First-principles data

Within PW6B95-D3(BJ)//ωB97X-D3(BJ), the reaction Al(C2H5)3(g) + Si2H6(g) → Al(C2H5)2(SiH3)(g) + SiH3CH2CH3(g) (remark: not checked against measurements) is found to have a H(TS) − H(separated reactants) at 298 K on the singlet (S = 0) surface of 98.6 kJ/mol.